{"compound": "KSnAs", "space_group": "P63mc", "method": "DFT (r2SCAN)", "max. k_t² [%]": 1.1, "piezoelectric charge coefficient d33 along the direction of its maximum [pC/N]": 4.9, "e33,max [C m⁻²]": 0.23, "maximum e31,f [C m⁻²]": 0.16, "largest g33 over all crystal orientations [mV m/N]": 48.6, "max. harvester FoM e31,f²/ε [GPa]": 0.3}
{"compound": "rhombohedral BiFeO3", "space_group": "R3c", "method": "r2SCAN+U+rVV10, with HSE06's ε∞", "max. k_t² [%]": 28.4, "largest g33 over all crystal orientations [mV m/N]": 92.4, "max. harvester FoM e31,f²/ε [GPa]": 37.3, "max. thickness-shear k² [%]": 43.3}
{"compound": "orthorhombic calcium molybdenum oxide Ca3Mo2O7", "space_group": "Cmc21, #36", "method": "r2SCAN, with PBEsol+U's ε∞", "max. k_t² [%]": 0.5, "largest g33 over all crystal orientations [mV m/N]": 32.8, "max. harvester FoM e31,f²/ε [GPa]": 2.2, "max. thickness-shear k² [%]": 1.0}
{"compound": "Sr2FeAl3O8", "space_group": "P21", "method": "r2SCAN+U, with HSE06's ε∞", "max. k_t² [%]": 9.5, "largest g33 over all crystal orientations [mV m/N]": 115.9, "max. harvester FoM e31,f²/ε [GPa]": 2.4, "max. thickness-shear k² [%]": 4.7}
{"compound": "chalcopyrite BeSnAs2", "space_group": "I-42d", "method": "DFT (r2SCAN)", "max. k_t² [%]": 0.0, "piezoelectric charge coefficient d33 along the direction of its maximum [pC/N]": 0.7, "e33,max [C m⁻²]": 0.09, "maximum e31,f [C m⁻²]": 0.07, "largest g33 over all crystal orientations [mV m/N]": 6.3, "max. harvester FoM e31,f²/ε [GPa]": 0.0}
{"compound": "HfV2O6", "space_group": "P42/mnm", "method": "a symmetry test for piezoelectricity", "max. k_t² [%]": 0.0, "piezoelectric charge coefficient d33 along the direction of its maximum [pC/N]": 0.0, "absolute value of the piezoelectric charge constant d33 along the c axis [pC/N]": 0.0, "e33,max [C m⁻²]": 0.00, "maximum e31,f [C m⁻²]": 0.00, "largest g33 over all crystal orientations [mV m/N]": 0.0}
{"compound": "monoclinic indium aluminum nitride InAl3N4", "space_group": "Cm, #8", "method": "DFT (r2SCAN)", "max. k_t² [%]": 4.0, "piezoelectric charge coefficient d33 along the direction of its maximum [pC/N]": 4.44, "e33,max [C m⁻²]": 1.13, "maximum e31,f [C m⁻²]": 0.89, "largest g33 over all crystal orientations [mV m/N]": 47.5, "max. harvester FoM e31,f²/ε [GPa]": 8.9}
{"compound": "tetragonal copper zinc aluminum sulfide CuZn2AlS4", "space_group": "I-42m, #121", "method": "DFT (r2SCAN)", "max. k_t² [%]": 0.3, "piezoelectric charge coefficient d33 along the direction of its maximum [pC/N]": 1.7, "e33,max [C m⁻²]": 0.17, "maximum e31,f [C m⁻²]": 0.16, "largest g33 over all crystal orientations [mV m/N]": 23.1, "max. harvester FoM e31,f²/ε [GPa]": 0.4}
{"compound": "rhombohedral barium lutetium indium oxide Ba3Lu2In2O9", "space_group": "R32, #155", "method": "DFT (r2SCAN)", "max. k_t² [%]": 0.2, "piezoelectric charge coefficient d33 along the direction of its maximum [pC/N]": 1.1, "e33,max [C m⁻²]": 0.33, "maximum e31,f [C m⁻²]": 0.79, "largest g33 over all crystal orientations [mV m/N]": 4.5, "hydrostatic piezoelectric coefficient dh [pC/N]": 0.0}
{"compound": "orthorhombic sodium orthophosphate (Na3PO4)", "space_group": "Pmn21, #31", "method": "DFT (r2SCAN)", "max. k_t² [%]": 9.9, "piezoelectric charge coefficient d33 along the direction of its maximum [pC/N]": 12.8, "e33,max [C m⁻²]": 0.63, "maximum e31,f [C m⁻²]": 0.62, "largest g33 over all crystal orientations [mV m/N]": 238.5, "max. harvester FoM e31,f²/ε [GPa]": 8.4}
{"compound": "tetragonal calcium manganese sulfide Ca4MnS5", "space_group": "I-4, #82", "method": "r2SCAN+rVV10, with HSE06's ε∞", "max. k_t² [%]": 4.3, "largest g33 over all crystal orientations [mV m/N]": 238.2, "max. harvester FoM e31,f²/ε [GPa]": 3.5, "max. thickness-shear k² [%]": 15.4}
{"compound": "monoclinic copper zinc indium sulfide Cu2ZnIn2S5", "space_group": "Cm, #8", "method": "DFT (r2SCAN)", "max. k_t² [%]": 0.6, "piezoelectric charge coefficient d33 along the direction of its maximum [pC/N]": 3.5, "e33,max [C m⁻²]": 0.27, "maximum e31,f [C m⁻²]": 0.28, "largest g33 over all crystal orientations [mV m/N]": 33.9, "max. harvester FoM e31,f²/ε [GPa]": 0.8}